First-principles data

r2SCAN meta-GGA run on BeSiBiSb in Cc finished: mean distance from Sb to its 4 nearest neighbours = 2.523 Å, mean distance from Bi to its 4 nearest neighbours = 2.606 Å
DFT (PBEsol) run on SrNi3 in R-3m finished: bulk modulus = 84 GPa
DFT (PBEsol) run on Ru2Al3 in I4/mmm, -4.5% biaxial strain in the (110) plane, other dimensions held (remark: without LO-TO splitting) finished: highest zone-center phonon = 476 cm⁻¹
HSE06 hybrid DFT run on Li2LaBiSe2S2 in P2/m (remark: doubtful: it includes the strain energy of another functional's geometry) finished: energy of mixing from Li2LaBiSe4 and Li2LaBiS4 in the P2/m structure = 21.05 meV/atom
SevenNet-0 (machine-learned potential) run on Mg2MoO5 in Cmcm (remark: without LO-TO splitting) finished: highest zone-center phonon = 806 cm⁻¹
r2SCAN meta-GGA run on D022 VNi3 in I4/mmm, -0.8% uniaxial strain along [001] finished: lowest optical phonon at the zone centre (negative if imaginary) = 216.0 cm⁻¹
DFT (PBEsol) run on Ba4AsCl5 in Immm finished: bulk modulus = 27 GPa
r2SCAN+rVV10 run on BiBr3 in C2/m, -0.5% biaxial strain in the (001) plane (remark: without LO-TO splitting) finished: highest zone-center phonon = 169 cm⁻¹